Calculations on the etch step (*N)SiF3 + HF(g) + H2O(g) → *NH + H2O(g) + SiF4(g) (HF breaking the last Si-N back bond, with H2O as the proton's relay; once the site has reacted with 2 HF) on Si3N4 (amorphous, surface F: 4.3 nm⁻², surface NH: 4.3 nm⁻²) (at the Si atom initially coordinated to three F at 1.57, 1.57 and 1.58 Å and one N at 1.68 Å, breaking the 1.68 Å bond, 1.16 nm² supercell) with rev-vdW-DF2//r2SCAN+rVV10 (remark: not checked against measurements; one patch of a glass that a learned potential made; one site of one small amorphous model; the reference surface relaxed to a lower form; the surface is metastable, as it has a lower form) yield a co-adsorption energy of the two reactant molecules (negative if bound) of -1.08 eV.
Calculations on the etch step (*O)2Si(OH)2 + H2O(g) + H2O(g) → (*O)Si(OH)3 + *OH + H2O(g) (H2O breaking the Si-O back bond, with a second H2O as the proton's relay; once the site has reacted with 1 H2O) on a-SiO2 (1.4 free OH nm⁻²) (Si site with initial Si-O bond lengths of 1.61, 1.62, 1.63 and 1.63 Å, cleavage of the 1.63 Å bond, 1.45 nm² surface cell) with rev-vdW-DF2//r2SCAN+rVV10 (remark: not checked against measurements; one patch of a glass that a learned potential made; one site of one small amorphous model; the surface is metastable, as it has a lower form) yield a co-adsorption energy of the two reactant molecules (negative if bound) of -1.17 eV, a reaction energy from separated reactants to separated products of -0.15 eV, a ΔE_rxn (separated reactants → separated products, best site found) of -0.46 eV and a final-state energy relative to the separated reactants (products still adsorbed) of -0.60 eV.